First-principles data

Formula  Space group  Case  Theory  Remark  Result
Cs2Ba2Mg7Ga4F24(110) surface  Fd-3m, no. 227  -  r2SCAN meta-GGA  -  surface energy 0.47 J/m²
ScTeS  Immm, no. 71  -  r2SCAN meta-GGA  -  formation energy -1.45 eV per atom
Co4B6O13  I-43m  -  r²SCAN+U  -  bulk modulus 197 GPa
MgPdSn  F-43m, no. 216  -  r²SCAN, from the optical spectrum  -  plasma energy of the free electrons 7.58 eV
Ba2SrNi3O9(10-11) surface  R-3c, no. 167  spin polarisation off  r²SCAN+U+rVV10  may be polar  surface energy 1.50 J/m²
La2CuAlO6  R-3, no. 148  gap: HSE06, wavelength: 365, period: 100, width: 30, height: 150  Meep, on r²SCAN with the gap of HSE06  -  wire-grid extinction ratio at 365 nm 15.8 dB; wire-grid transmittance at 365 nm 70 %
orthorhombic yttrium tungstate(010) surface  -  -  r2SCAN meta-GGA  -  surface energy 0.40 J/m²
NaCuO  I4/mmm, no. 139  temperature: 300  HSE06 hybrid DFT  -  lattice thermal conductivity in its best direction at 300 K by the Boltzmann equation in HSE06 4.58 W/(m K); mean lattice thermal conductivity with one isotope of each element at 300 K by the Boltzmann equation in HSE06 4.57 W/(m K); share of the heat-carrying phonons' scattering that is by four-phonon collisions at 300 K by the Boltzmann equation in HSE06 10.0 %; free path beyond which half of the heat is carried at 300 K by the Boltzmann equation in HSE06 27.9 nm; lattice thermal conductivity along a at 300 K by the Boltzmann equation in HSE06 4.58 W/(m K); lattice thermal conductivity along b at 300 K by the Boltzmann equation in HSE06 4.58 W/(m K)
FeB-type titanium monosilicide  Pnma, no. 62  -  r2SCAN meta-GGA  -  net magnetic moment 0.00 μB per atom
Mg3Cd5Se16  R-3, no. 148  -  r²SCAN+rVV10  -  shear modulus 27 GPa; Young's modulus 70 GPa
YScSi2O4N2  C2/c, no. 15  -  r2SCAN meta-GGA  -  density 4.15 g/cm³; energy above competing phases 6 meV/atom; cohesive energy 6.71 eV/atom
AgGa2AsP4  I-42m, no. 121  -  HSE06+D3  -  volume 20.0 Å³ per atom
Ba4Bi3HgO12  R-3, no. 148  -  r²SCAN+rVV10  -  net magnetic moment 0.00 μB per atom
Mn2GeO6  P4_2/mnm, no. 136  -  Meep, on r²SCAN+U with the gap of HSE06  -  wire-grid extinction ratio at 193 nm 28.2 dB; wire-grid transmittance at 193 nm 28 %
Cs2Sn2Te5  C2/c, no. 15  -  r²SCAN+rVV10  -  computed band gap 1.21 eV
SrAl2Ge2  Pnma, no. 62  -  r2SCAN meta-GGA  -  net magnetic moment 0.00 μB per atom